DFT results

## Au-Ag-Cu compound Au$_3$AgCu$_2$ (space group P4/mmm), (101) slab, 10.9 Å thick
r²SCAN results
surface formation energy: 1.20 J/m²

## Nb-Rh-Pt-Cu compound NbRhPtCu (space group I$\bar{4}$m2), (100) slab, 5.9 Å thick
vdW-DF3-opt1 results
remark: doubtful: it includes the strain energy of another functional's geometry
surface formation energy: 2.81 J/m²

## LaAgOSe (space group P4/nmm), (100) slab, 10.2 Å thick
HISS results
remark: doubtful: it includes the strain energy of another functional's geometry
surface formation energy: 0.89 J/m²

## Au-Cu-Zn compound AuCu$_2$Zn (space group I$\bar{4}$m2), (100) slab, 5.6 Å thick
GGA-PBEsol results
surface formation energy: 1.49 J/m²

## zirconium niobium oxide (ZrNbO$_4$) (space group C2/m), (001) slab, 12.8 Å thick
HISS results
remark: doubtful: it includes the strain energy of another functional's geometry
surface formation energy: 1.10 J/m²

## magnesium indium selenide (MgIn$_2$Se$_4$) (space group I$\bar{4}$2m), (101) slab, 20.7 Å thick
r2SCAN+SOC results
remark: doubtful: it includes the strain energy of another functional's geometry
surface formation energy: 0.49 J/m²

## gallium telluride (Ga$_2$Te$_5$) (space group I4/m), (101) slab, 15.4 Å thick
N12-SX results
remark: doubtful: it includes the strain energy of another functional's geometry
surface formation energy: 0.23 J/m²

## HfN (space group P63/mmc), (10-10) surface, 8.1 Å film
r²SCAN results
surface formation energy: 2.23 J/m²

## HfPdCu (space group P4/mmm), (110) surface, 7.1 Å film
HSE results
remark: doubtful: it includes the strain energy of another functional's geometry
surface formation energy: 1.69 J/m²

## lanthanum tin germanide (La$_5$Sn$_2$Ge) (space group Pbam), (010) slab, 6.3 Å thick
GGA-PBEsol results
surface formation energy: 0.97 J/m²

## L12 Ni3Fe (space group Pm-3m), (311) surface, 6.3 Å film
HSE results
remark: doubtful: it includes the strain energy of another functional's geometry
surface formation energy: 2.37 J/m²

## Mg$_3$S$_2$Se (space group Cc), (010) slab, 6.1 Å thick
HSE results
surface formation energy: 0.57 J/m²

## Hf-Pt-Ga-Bi compound Hf$_2$Pt$_2$GaBi (space group I$\bar{4}$2d), (110) slab, 6.7 Å thick
PET-MAD-S 1.6 (machine-learned potential) results
surface formation energy: 1.70 J/m²

## 3R-CaGe$_2$, (11$\bar{2}$0) slab, 9.9 Å thick
r²SCAN results
surface formation energy: 1.02 J/m²

## calcium ruthenium cobalt silicide (CaRuCoSi$_2$) (space group I$\bar{4}$m2), (100) slab, 10.0 Å thick
HSE results
remark: doubtful: it includes the strain energy of another functional's geometry
surface formation energy: 2.04 J/m²

## zirconium tantalum carbide (Zr$_3$Ta$_2$C$_5$) (space group C2/m), (100) slab, 14.0 Å thick
TM results
remark: doubtful: it includes the strain energy of another functional's geometry
surface formation energy: 4.40 J/m²

## scandium nickel germanide (ScNi$_2$Ge$_2$) (space group I4/mmm), (100) slab, 7.7 Å thick
HSE results
remark: doubtful: it includes the strain energy of another functional's geometry
surface formation energy: 1.65 J/m²

## LaRu$_2$SiAs (space group I4mm), (100) slab, 12.6 Å thick
PET-OMAD-S (machine-learned potential) results
surface formation energy: 1.78 J/m²

## Zr-Co-Pt compound Zr$_4$CoPt (space group P4/mcc), (101) slab, 4.1 Å thick
HSE results
remark: doubtful: it includes the strain energy of another functional's geometry
surface formation energy: 1.77 J/m²

## Co-Cu-In compound CoCuIn$_3$ (space group P3m1), (11$\bar{2}$0) slab, 6.6 Å thick
GGA-PBEsol results
surface formation energy: 1.05 J/m²

## LaYRuPd (space group F-43m), (110) surface, 7.4 Å film
r²SCAN results
surface formation energy: 1.13 J/m²

## TiMo3 (space group Immm), (010) surface, 4.4 Å film
EAM (force field) results
surface formation energy: 1.94 J/m²

## Cr-Au-Ag compound CrAu$_8$Ag$_2$ (space group P$\bar{1}$), (001) slab, 15.1 Å thick
GGA-PBEsol results
remark: not the ground state
surface formation energy: 1.28 J/m²

## barium silver silicide (BaAgSi) (space group Immm), (100) slab, 6.7 Å thick
HISS results
remark: doubtful: it includes the strain energy of another functional's geometry
surface formation energy: 0.73 J/m²

## scandium carbide (Sc$_2$C) (space group R$\bar{3}$m), (10$\bar{1}$1) slab, 14.1 Å thick
DFT-LDA results
remark: doubtful: it includes the strain energy of another functional's geometry
surface formation energy: 1.69 J/m²

## Hf-Al compound Hf$_2$Al (space group I4/mcm), (100) slab, 13.5 Å thick
r2SCAN+rVV10+SOC results
remark: doubtful: it includes the strain energy of another functional's geometry
surface formation energy: 2.39 J/m²

## ordered GeS$_{0.4}$Se$_{0.4}$Te$_{0.2}$ (space group R3m), (11$\bar{2}$0) slab, 3.9 Å thick
r2SCAN+SOC results
remark: doubtful: it includes the strain energy of another functional's geometry
surface formation energy: 0.16 J/m²

## barium germanide (Ba$_3$Ge$_4$) (space group Immm), (100) slab, 10.6 Å thick
HISS results
remark: doubtful: it includes the strain energy of another functional's geometry
surface formation energy: 0.39 J/m²

## La5Ag4Cu (space group P4/mmm), (110) surface, 5.2 Å film
GGA-PBEsol results
surface formation energy: 0.85 J/m²

## Li-Ta-Co-Ga compound LiTaCoGa (space group F$\bar{4}$3m), (110) slab, 10.3 Å thick
r²SCAN results
surface formation energy: 2.21 J/m²

## Ru-Pt-Ni-Al compound RuPtNi$_2$Al$_4$ (space group P4mm), (110) slab, 8.5 Å thick
SevenNet-l3i5 (machine-learned potential) results
surface formation energy: 1.55 J/m²

## lead tin sulfide (Pb$_2$SnS$_3$) (space group Immm), (100) slab, 4.1 Å thick
GGA-PBEsol results
surface formation energy: 0.23 J/m²